[rev-vdW-DF2] cyclo[CH2CH2CH2CHCH] adsorbed on Si-terminated NbSi2(10-12): adsorption-induced change in zero-point energy = 0.02 eV, net QTAIM charge on the adsorbate = -1.22 e, work function shift on adsorption at 1 adsorbate per 1.53 nm² = -0.50 eV, ω_max of the adsorbate (harmonic) = 3004 cm⁻¹
[rev-vdW-DF2//r2SCAN+rVV10] GaEt3 adsorbed on Si0.5Ge0.5(100), with OH on each dimer's Si and H on its Ge, on alternate sides of the row, molecular adsorption, coverage 0.82 nm⁻² (remark: not checked against measurements; one random arrangement of the alloy): E_ads (negative for stable adsorption) = -0.94 eV